formula, symmetry, system, theory, remark, result
Ni15Y5B4, P4/mmm, -, DFT (PBE), -, highest spin magnetic moment among all atomic sites 0.000 μB
H4MgCdO4, -, "sheet, +1% biaxial strain in its plane", DFT (PBE), doubtful, hole conductivity effective mass (directional harmonic mean) 1.174 m₀